With r2SCAN, we obtain for a neutral V_O center in AgCuO2 (space group #166) (O-rich) a formation energy of 1.8 eV. Calculations on a neutral Ag vacancy in LiTlAgInS4 (space group I-4) (Ag-rich) with r²SCAN+rVV10 yield a formation energy of 1.5 eV. With r²SCAN+rVV10, we obtain for a neutral V_Te center in InTe (space group #225) (Te-rich) a formation energy of 1.4 eV. Calculations on a neutral Co vacancy in WCoB (space group Pnma) (Co-rich) with r2SCAN yield a formation energy of 2.2 eV. With r²SCAN+rVV10, we obtain for a neutral V_O center in CaMn(BO3)2 (space group #148) (O-rich) a formation energy of 3.6 eV. Calculations on a neutral N vacancy in Zr15WO9N16 (space group R3) (N-rich) with r2SCAN yield a formation energy of 1.5 eV. With r²SCAN+rVV10, we obtain for a neutral V_Hg center in Hg4TeSe2S (space group #121) (Hg-rich) a formation energy of 1.5 eV. With r2SCAN, we obtain for a neutral Se vacancy in Ca8Cd7As6Se6 (space group Cm) (Se-rich) a formation energy of 3.6 eV. With r²SCAN+rVV10, we obtain for a neutral V_Zn center in K4Zn4H6Te3 (space group #36) (Zn-rich) a formation energy of 0.1 eV. Calculations on a neutral O vacancy in La8Sc3Al4HfO24 (space group P4/m) (O-rich) with r2SCAN yield a formation energy of 6.6 eV. With r²SCAN+U, we obtain for a neutral V_O center in BeCo2Al6O12 (space group #164) (O-rich) a formation energy of 6.6 eV. With r2SCAN, we obtain for a neutral V_Sc center in La4Sc4AsSe10Br (space group #1) (Sc-rich) a formation energy of 4.7 eV. Calculations on a neutral v_V center in V3(PO4)2 (space group #212) (V-rich) with r²SCAN+U yield a formation energy of 2.2 eV. With r²SCAN+U, we obtain for a neutral V_O center in KFeGe2SiO8 (space group #2) (O-rich) a formation energy of 3.4 eV. With r2SCAN, we obtain for a neutral V_N center in Li17Zn15N16 (space group #217) (N-rich) a formation energy of 1.0 eV. With r2SCAN, we obtain for a neutral V_S center in Ca9As2S6 (space group #62) (S-rich) a formation energy of 5.2 eV.